Computed values

Compound	System	Method	Remark	Result
amorphous In-Ga-Zn oxide (In:Ga:Zn = 1:2:1)	In atom (with a share of the trapped electrons; neighbours O at 2.10, 2.30, 2.37 and 2.59 Å; nearest metal In at 2.76 Å; 1.81 Å from the defect) at an O vacancy (charge 0; the missing O was bonded to 3 In; nearest metals In at 1.8 Å, In at 2.0 Å, In at 2.6 Å, Ga at 3.4 Å and Ga at 4.0 Å)	HSE06 ΔSCF on r²SCAN geometries	not checked against measurements; a learned potential made the glass; includes a lasting rearrangement of the glass	core-level In 3d binding-energy shift (relative to its element's mean in the defect-free film) -0.57 eV
bare (100)-oriented TiN surface	ordered monolayer of the thiol C2H6S (R-SH → RS* + ½ H2, R = ethyl), Γ = 4.48 molecules nm⁻², 2/cell	optB88-vdW on rev-vdW-DF2 geometries	not checked against measurements	reaction energy per molecule (from the uncoated surface and the gas, negative if favourable) -1.39 eV
initially bare AlN(10-10), after adsorbing 6.5 Cl per nm²	0.93 nm² cell	HSE06//r²SCAN+rVV10	a rebuilt layer, which a real surface needn't reach	shift of the vacuum level from the unmodified surface (against the potential deep in the slab) 1.76 eV
titanium substituted for copper at the (112)[1-10] symmetrical tilt grain boundary in theta-CuAl2	Γ = 1/0.83 atoms/nm²	GGA-PBEsol	not checked against measurements; the fracture surfaces are metastable	Rice-Wang change in the work of separation per solute atom (negative if embrittling) (solute left where the cleavage finds it) 0.58 eV
WO2F(ads) → WO2(ads) + F(ads) on the W(110) surface	-	harmonic transition-state theory on rev-vdW-DF2	this method missed its lab check on barriers	log10 of the forward rate constant in s⁻¹ (200 °C) -0.7; log10 of the forward rate constant in s⁻¹ (300 °C) 1.6; log10 of the forward rate constant in s⁻¹ (400 °C) 3.2; log10 of the backward rate constant in s⁻¹ (300 °C, per site at unit coverages) 3.0
gas-phase dissociation Mo(NtBu)2(NH2)2 → Mo(NtBu)(NH2)2 + NtBu	-	ωB97M-V//ωB97X-D3(BJ)	not checked against measurements; a ground state's spin is unsure	bond dissociation energy at 0 K 4.70 eV
Cr on free-standing graphene with an N_4 divacancy (N substituting rim carbons)	where the atom settles on the sheet	r²SCAN+rVV10	-	Bader charge of Cr 1.41 e; shortest Cr-N distance 1.94 Å
clean Ru(0001) compared with amorphous SiO2 with an OH density of 4.1 nm⁻²	initial uptake of tricarbonyl(2,3-dimethylbutadiene)ruthenium after the inhibitor acetic acid (100 Pa; a full layer wherever it stays), precursor partial pressure 10 Pa	transition-state theory on optB88-vdW//r²SCAN+rVV10 (no better than guessing on published processes)	r2SCAN+rVV10 missed its lab check on sticking probabilities; first steps on ideal surfaces, not a film's selectivity; one patch of a glass that a learned potential made; the slab has a lower form; this approach missed its lab check on selectivity; uptake on Ru(0001) is rough; uptake on SiO2 may be too high	log10 of the uptake rate on Ru(0001) over that on SiO2 (150 °C) -15.2
reaction Ir(MeCp)* + O* → Ir* + cyclo[C(CH3)(O)CHCHCHCH]* on Ir(211)	-	harmonic transition-state theory on rev-vdW-DF2	this method missed its lab check on barriers; the saddle is only one stage's, and another may be higher; the barrier may be too low, as DFT didn't follow the whole path; DFT didn't follow the whole path	log10 of the forward rate constant in s⁻¹ (200 °C, per site at unit coverages) -22.6; log10 of the forward rate constant in s⁻¹ (300 °C, per site at unit coverages) -16.6; log10 of the forward rate constant in s⁻¹ (400 °C, per site at unit coverages) -12.3; log10 of the backward rate constant in s⁻¹ (300 °C, per site at unit coverages) -7.3
Al vacancy on the Al-terminated (001) surface of D0_22 Al3Nb	without reconstruction, thermodynamically most stable termination	GGA-PBEsol	the same calculation in r2SCAN missed its lab check on pure metals' adatoms; this ideal face wouldn't be stable in equilibrium	migration barrier 0.39 eV
a bilayer of α-In2Se3 (fourfold side up) on α-In2Se3 (fourfold side down) sliding from AbBcA BaCcB to AbBcA CbAaC stacking	at +2% biaxial strain, sites lettered from the bottom, anions in capitals	DFT-LDA	the same calculation in r2SCAN+rVV10 missed its lab check	width of a shear domain wall (Frenkel-Kontorova model) 2.91 nm
anatase TiO2 with 4 Al for Ti and 2 O vacancies in 12 formula units	one quasi-random cell, stress-free, space group P1, the ideal anatase cell's axes a ≤ b, single domain at 0 K and fixed strain	GGA-PBEsol	the same calculation in r2SCAN+rVV10 missed its lab check	mean static permittivity 16.0; static permittivity along a 15.8; static permittivity along b 16.7; static permittivity along c 15.5